| Compound | Symmetry | Case | Method | Remark | Energy of formation [eV per atom] | experimental value |
|---|---|---|---|---|---|---|
| FeCo4Ni | P6/mmm | - | r2SCAN meta-GGA | - | 0.03 | - |
| CdSr2H6 | No. 164 | - | RPA@r²SCAN | doubtful: it includes the strain energy of another functional's geometry | -0.33 | - |
| BiCu3Te4 | No. 121 | - | DFT-LDA | doubtful: it includes the strain energy of another functional's geometry | 0.00 | - |
| Hf3TiTe8 | C2/m | - | r²SCAN+rVV10 | doubtful: it includes the strain energy of another functional's geometry | -0.93 | - |
| Rb2AsGeH | No. 11 | - | TPSS | doubtful: it includes the strain energy of another functional's geometry | -0.31 | - |
| Al4Pt2W2Nb | No. 21 | - | MS2 | doubtful: it includes the strain energy of another functional's geometry | -0.19 | - |
| Re5Si | No. 65 | - | optB88-vdW | - | 0.21 | - |
| Al3PdIr2Zr3 | No. 189 | - | DFT (PBEsol) | - | -0.90 | - |
| Pt5Co6Ti | No. 65 | - | DFT (PBEsol) | - | -0.20 | - |
| Ga6YAs7 | No. 160 | - | r2SCAN meta-GGA | - | -0.52 | - |
| Ir2SrB2 | No. 70 | - | HSE06 hybrid DFT | doubtful: it includes the strain energy of another functional's geometry | -0.71 | - |
| AuAgK2Rb2P2 | No. 6 | - | r2SCAN meta-GGA | - | -0.50 | - |
| Cu5Zn2Ni | No. 47 | - | DFT-LDA | doubtful: it includes the strain energy of another functional's geometry | -0.07 | - |
| CuK2Rb3AsP | No. 166 | R-3m chemical order, 100% hetero-pairs | PET-MAD-S 1.6 (machine-learned potential) | - | -0.42 | - |
| ZnSr2O2Cl2 | No. 12 | - | r²SCAN+rVV10 | - | -2.60 | - |
| Ga2AuPdZr2 | No. 156 | P3m1 chemical order, 25% hetero-pairs | DFT (PBEsol) | - | -0.72 | - |
| CuZn2Y2 | No. 12 | - | DFT-LDA | - | -0.35 | - |
| InLa2Si2 | No. 12 | - | MS0 | doubtful: it includes the strain energy of another functional's geometry | -0.53 | - |
| Ga3Li | No. 221 | - | r2SCAN meta-GGA | - | -0.16 | - |
| Ga7Cd | No. 225 | - | GAM | - | -0.18 | - |
| Sb2AsTe | No. 166 | - | optB86b-vdW | doubtful: it includes the strain energy of another functional's geometry | 0.02 | - |
| tantalum(IV) telluride (TaTe2) | No. 205 | - | r²SCAN+D3(BJ) | - | 0.01 | - |
| In2AgAu9 | No. 139 | I4/mmm chemical order, 67% hetero-pairs | DFT (PBEsol) | - | -0.10 | - |
| vanadium(IV) oxide (VO2) | No. 141 | - | r2SCAN meta-GGA | - | -2.62 | VO2 (alpha, monoclinic, P21/c): formation enthalpy = -2.479 eV/atom (298 K) |